Computed values

Task: estimate the PW91 result for NaMnSb (P4/nmm, #129).
Answer: largest on-site spin moment 3.927 μ_B
In experiments on NaMnSb (P4/nmm), the ordered moment is 4.08 μB (PbFCl type, for Mn, extrapolated to 0 K).

Task: estimate the PBE result for the (110) surface of InBi (F-43m) (19.4 Å film).
Answer: E_vac − E_F 4.13 eV

Q: What does PBEsol give for N replacing S (NS) (3-fold site) in Sr2MgB2S6 (C2/m, #12) (on 1 of 18 sublattice sites)?
A: The lattice constant a is 10.78 angstrom, the b-axis lattice constant is 6.335 angstrom, the c-axis length is 7.369 angstrom, the average distance from the dopant site to its nearest neighbor is 1.374 angstrom and the change in average atomic volume is -0.900 %.

Q: What does LDA give for AlGa3As4 (Cm, #8)?
A: The ΔH_f is -0.34 eV atom⁻¹.

Q: What does PBE give for the (11-20) surface of In4GaP3Sb2 (R3m, #160) (6.4 Å slab) (remark: doubtful: it includes the strain energy of another functional's geometry)?
A: The surface formation energy is 0.41 J/m^2.

Task: estimate the r2SCAN result for a neutral Be vacancy in zinc-blende BeS (F-43m) (54-atom cell).
Answer: calculated max. energy gap near E_F 3.088 eV and calculated HOMO-LUMO gap 0.000 eV
In experiments on undoped BeS (F-43m), the band gap is 5.5 eV.

Q: What does PBE0 give for a neutral native Se interstitial (Se_i) in ZrTiS2Se2 (P3m1, #156) ((0001)-oriented, in-plane biaxial strain of -3%, supercell size 24 atoms) (remark: doubtful: the moment doesn't fit the electron count, so bands are partly filled on this k-mesh)?
A: The calculated HOMO-LUMO gap is 0.000 eV, the net magnetic moment of the simulation cell (spin only) is 1 μ_B and the largest on-site spin moment is 0.317 μ_B.

Q: What does PBE give for the (11-20) surface of Mg2BeCd2Te5 (R3m) (4.5 Å film)?
A: The electron affinity is 3.29 eV.

Task: estimate the WC result for a (0001) film of Co (cobalt metal) (slab thickness of about 14 Å).
Answer: calculated band gap 0.00 eV

Task: estimate the PBE+D3(BJ) result for Sc2SeTe2 (R-3m, #166).
Answer: calculated band gap 0.00 eV

Task: estimate the HSE06@PBE result for the (110) surface of zinc-blende SiGe (F-43m, #216) (hydrogen-terminated film, 9.8 Å thick).
Answer: calculated band gap 1.75 eV
Experimentally, Si0.5Ge0.5 (alloy, amorphous) has an optical gap of 1.45 eV (film, hydrogenated a-Si,Ge:H, about 50 at.% Ge, glow discharge, Tauc plot).

Q: What does mBJ give for Sn2S3Se (Imm2, #44)?
A: The calculated max. energy gap near E_F is 1.457 eV and the calculated HOMO-LUMO gap is 1.457 eV.